DFT results

An O vacancy (charge +1; the missing O was bonded to 1 In, 1 Ga and 1 Zn; nearest metals Ga at 1.7 Å, Zn at 1.9 Å, In at 2.1 Å, In at 3.2 Å and Ga at 3.3 Å) in amorphous phase of In-Ga-Zn-O with 4:2:3 cation stoichiometry was studied in HSE06 (remark: not checked against measurements; a learned potential made the glass), where its relative energy referenced to the average of the two adjacent charge states (if positive, not stable at any Fermi level) equals 1.16 eV.

Within HSE06, an O vacancy (charge +1; the missing O was bonded to 4 Zn; nearest metals Zn at 1.6 Å, Zn at 2.1 Å, Zn at 2.7 Å, Zn at 2.7 Å and Ga at 3.2 Å) in amorphous gallium-zinc oxide (1:5 Ga:Zn) (remark: not checked against measurements; a learned potential made the glass) is found to have a relative energy referenced to the average of the two adjacent charge states (if positive, not stable at any Fermi level) of 0.41 eV.

An O vacancy (charge +1; the missing O was bonded to 1 In, 1 Ga and 2 Zn; nearest metals Ga at 1.6 Å, In at 2.1 Å, Zn at 2.5 Å, Zn at 2.5 Å and Zn at 3.7 Å) in a-InGaZnO4 model prepared by cooling at 3 K/ps was studied in HSE06 (remark: not checked against measurements; a learned potential made the glass), where its relative energy referenced to the average of the two adjacent charge states (if positive, not stable at any Fermi level) equals 0.56 eV.

Within HSE06, an O vacancy (charge +1; the missing O was bonded to 2 Ga and 1 Zn; nearest metals Ga at 1.6 Å, Zn at 2.2 Å, Ga at 2.7 Å, Zn at 2.9 Å and Ga at 3.4 Å) in amorphous phase of In-Ga-Zn-O with 2:1:2 cation stoichiometry (remark: not checked against measurements; a learned potential made the glass) is found to have a relative energy referenced to the average of the two adjacent charge states (if positive, not stable at any Fermi level) of 0.02 eV.

An O vacancy holding one H (charge 0; as H on metal; the missing O was bonded to 1 Ga and 3 Zn; nearest metals Ga at 1.8 Å, Zn at 2.0 Å, Zn at 2.0 Å, Zn at 2.6 Å and In at 3.3 Å) in amorphous In-Ga-Zn oxide (In:Ga:Zn = 1:3:6) was studied in HSE06 (remark: not checked against measurements; a learned potential made the glass), where its relative energy referenced to the average of the two adjacent charge states (if positive, not stable at any Fermi level) equals 0.83 eV.

An O vacancy holding two H (charge +1; as two H on metals; the missing O was bonded to 1 In, 1 Ga and 2 Zn; nearest metals In at 1.8 Å, Zn at 2.2 Å, Zn at 2.2 Å, Ga at 2.3 Å and Zn at 3.5 Å) in amorphous phase of In-Ga-Zn-O with 2:1:1 cation stoichiometry was studied in HSE06 (remark: not checked against measurements; a learned potential made the glass; the structure isn't a minimum in HSE06), where its relative energy referenced to the average of the two adjacent charge states (if positive, not stable at any Fermi level) equals 2.32 eV.

An O vacancy (charge +1; the missing O was bonded to 1 Ga and 3 Zn; nearest metals Ga at 1.6 Å, Zn at 2.0 Å, Zn at 2.1 Å, Zn at 2.3 Å and Zn at 3.3 Å) in amorphous phase of In-Ga-Zn-O with 1:1:2 cation stoichiometry was studied in HSE06 (remark: not checked against measurements; a learned potential made the glass), where its relative energy referenced to the average of the two adjacent charge states (if positive, not stable at any Fermi level) equals 0.68 eV.

Within HSE06, an O vacancy (charge +1; the missing O was bonded to 2 Ga and 1 Zn; nearest metals Zn at 1.9 Å, Ga at 2.1 Å, Ga at 2.3 Å, Ga at 3.5 Å and Zn at 3.8 Å) in amorphous gallium-zinc oxide (2:1 Ga:Zn) (remark: not checked against measurements; a learned potential made the glass) is found to have a relative energy referenced to the average of the two adjacent charge states (if positive, not stable at any Fermi level) of 1.98 eV.

Within HSE06, an O vacancy (charge +1; the missing O was bonded to 1 In and 2 Ga; nearest metals Ga at 1.7 Å, Ga at 2.2 Å, In at 2.5 Å, Ga at 3.1 Å and Ga at 3.4 Å) in amorphous phase of In-Ga-Zn-O with 1:4:1 cation stoichiometry (remark: not checked against measurements; a learned potential made the glass) is found to have a relative energy referenced to the average of the two adjacent charge states (if positive, not stable at any Fermi level) of 1.00 eV.

Within HSE06, an O vacancy (charge +1; the missing O was bonded to 3 In; nearest metals In at 2.0 Å, In at 2.1 Å, In at 2.3 Å, In at 3.3 Å and Ga at 3.6 Å) in amorphous phase of In-Ga-Zn-O with 3:1:1 cation stoichiometry (remark: not checked against measurements; a learned potential made the glass; it may ionize in a larger cell) is found to have a relative energy referenced to the average of the two adjacent charge states (if positive, not stable at any Fermi level) of 0.53 eV.

An O vacancy (charge +1; the missing O was bonded to 2 In, 1 Ga and 1 Zn; nearest metals Zn at 2.1 Å, In at 2.2 Å, In at 2.3 Å, Ga at 2.5 Å and In at 3.3 Å) in amorphous phase of In-Ga-Zn-O with 1:2:1 cation stoichiometry was studied in HSE06 (remark: not checked against measurements; a learned potential made the glass), where its relative energy referenced to the average of the two adjacent charge states (if positive, not stable at any Fermi level) equals 0.11 eV.

Within HSE06, an O vacancy (charge +1; the missing O was bonded to 3 Ga; nearest metals Ga at 1.7 Å, Ga at 1.8 Å, Ga at 2.1 Å, Ga at 3.1 Å and Ga at 3.1 Å) in amorphous Ga2O3 (remark: not checked against measurements; a learned potential made the glass) is found to have a relative energy referenced to the average of the two adjacent charge states (if positive, not stable at any Fermi level) of 0.96 eV.